DFT results

alpha-Al2O3, V_O defect, μ_tot(q = +2) = 0 μB, μ_tot(q = +1) = 1 μB by HSE06 (remark: such values missed their lab check) => E(q = +2, R_eq of q = +1) − E(q = +2, R_eq of q = +2) 1.56 eV, Huang-Rhys parameter for charge state +2, from the relaxed geometry of charge state +1 25, effective phonon frequency ħΩ for charge state +2 in the +2/+1 configuration coordinate diagram 55 meV, E(q = +1, R_eq of q = +2) − E(q = +1, R_eq of q = +1) 1.56 eV, Huang-Rhys parameter for charge state +1, from the relaxed geometry of charge state +2 25, effective phonon frequency ħΩ for charge state +1 in the +2/+1 configuration coordinate diagram 55 meV
H-substituted O site in an a-HfO2 stack with W(110) electrodes on both sides and 6.2 more O per square nanometre, 1.3 Å from the terminating plane of the electrode at interface 1, local bonding 1 Hf + 2 W, density per area 8.8×10¹³ cm⁻² by r2SCAN (remark: one site in one model; only its sign was checked against measurements) => change in the barrier to electrons at the gate electrode (positive when the effective work function goes up) -0.07 eV
reaction SiH2Cl2(g) → SiH2Cl(g) + Cl(g) by ωB97M-V//ωB97X-D3(BJ) (remark: not checked against measurements) => bond dissociation energy at 0 K 4.78 eV
gaseous La(SiH3)3, name: tris(silyl)lanthanum by PBE0-D3(BJ)//ωB97X-D3(BJ) (remark: not checked against measurements) => vertical ionization energy 7.87 eV, adiabatic ionization energy (rearranged cation) 5.70 eV, EA (vertical) 1.48 eV, adiabatic electron affinity (AEA) 1.68 eV, vertical electron detachment energy of the anion 1.73 eV
adsorbed cyclo[CH2CH2CH2CHCH] on the Si-terminated NiSi2(111) surface by rev-vdW-DF2 => ΔE_ZPE,ads 0.04 eV, net Bader charge of the adsorbate -1.12 e, ΔWF on adsorption, 1.15 nm² per adsorbate -0.41 eV, largest harmonic frequency of the adsorbed species 2989 cm-1
ZrPtGe (space group Pnma, orthorhombic), relaxed using the r2SCAN functional, b the shortest axis and c the longest by HSE06 (remark: its Fermi surface is small, so slight doping could change this greatly) => areal ballistic conductance for transport normal to the (001) plane 0.0340 ×10¹⁵ S/m², areal ballistic conductance for transport normal to the (100) plane 0.0313 ×10¹⁵ S/m², areal ballistic conductance for transport normal to the (010) plane 0.0499 ×10¹⁵ S/m², areal ballistic conductance for transport normal to the (110) plane 0.0468 ×10¹⁵ S/m², areal ballistic conductance for transport normal to the (101) plane 0.0333 ×10¹⁵ S/m², areal ballistic conductance for transport normal to the (011) plane 0.0470 ×10¹⁵ S/m²
H-transfer step from adsorbed CH3CH2OH to the Ir(111) surface, CH3CH2OH* → CH3CH2O* + H* by harmonic transition-state theory on RPBE//rev-vdW-DF2 => log10(k_1/s⁻¹), forward step, T = 200 °C 6.6, log10(k_1/s⁻¹), forward step, T = 300 °C 7.6, log10(k_1/s⁻¹), forward step, T = 400 °C 8.4, base-10 logarithm of the per-site reverse rate constant in s⁻¹ at 300 °C and unit coverages 9.6, log10 of the reactive sticking probability at 300 °C -9.7
CHC* → CH* + C* on the Mo/N-terminated β-Mo2N(001) surface by r2SCAN+rVV10//rev-vdW-DF2 (remark: not checked against measurements) => reaction energy at infinite separation of the adsorbed species -1.19 eV
gaseous BBr2, name: boron dibromide by PBE0-D3(BJ)//ωB97X-D3(BJ) (remark: not checked against measurements) => vertical ionization energy 8.51 eV, EA (vertical) 0.73 eV, adiabatic electron affinity (AEA) 1.45 eV, vertical electron detachment energy of the anion 2.35 eV
gas-phase reaction Rh(C5Me5)(CO)2 + NH3 → Rh(NH2)(CO)2 + C5Me5H by r2SCAN-D4//PBE0-D3(BJ) (remark: not checked against measurements; the saddle lies below the separated products; the barrier from the reactants' complex may be much higher) => one-step activation enthalpy at 298 K relative to the separated reactants 123.4 kJ mol⁻¹
B2 ScRh (space group Pm-3m, cubic), after r2SCAN structural relaxation by PBEsol + Boltzmann transport with a constant mean free path (remark: the same calculation in r2SCAN missed its lab check) => effective carrier density derived from the magnitude of the averaged Hall coefficient at 295 K 4.91 ×10²² cm⁻³, μ_Hall/ℓ (T = 295 K, MFP ℓ in nm) 0.777 cm²/(V s)
substrate-free Hf0.5Zr0.5O2 film 8 cation layers thick, cut parallel to the (112) plane of the tetragonal P42/nmc crystal, orientation given for a 3.6 Å × 3.6 Å × 5.2 Å cell, alternating hafnium and zirconium planes, biaxial strain ε = +1.5%, bare surfaces by r2SCAN on r2SCAN+rVV10 geometries (remark: not checked against measurements; it may have no barrier to the lower form; only metastable) => surface energy (mean of both faces, relative to the equally strained crystal) 1.73 J/m², energy relative to the unstrained bulk monoclinic (P21/c) phase 633.1 meV per cation, magnitude of the vacuum potential step across the slab 0.00 eV